Simulation summary

formula, symmetry, system, theory, remark, result
Ag1 Mn1 Zn1, No. 129, "neutral Mn on the Zn site, 24-atom cell", DFT-HSE06, doubtful, total spin moment ms of the cell 33.08 Bohr magnetons
S4 Sn1 Zr1, No. 31, "freestanding sheet, 2 layers", r2SCAN+rVV10, -, electron affinity χ 6.28 eV